Crystal, System, Method, Remark, Log10 of the uptake rate on H-terminated SiGe over that on SiO2 (400 °C), Log10 of the uptake rate on H-terminated SiGe over that on SiO2 (500 °C), Log10 of the uptake rate on H-terminated SiGe over that on SiO2 (600 °C)
"Si0.5Ge0.5(100)-(2×1), with one H on each dimer atom versus amorphous SiO2 with 4.1 OH per nm²", "initial uptake of Si2H6 with no inhibitor, gas-phase precursor at a pressure of 10 Pa", transition-state theory on ωB97M-V//r2SCAN+rVV10 (no better than guessing on published processes), "r2SCAN+rVV10 missed its lab check on sticking probabilities; first steps on ideal surfaces, not a film's selectivity; one patch of a glass that a learned potential made; the slab has a lower form; this approach missed its lab check on selectivity", -2.5, -1.9, -2.0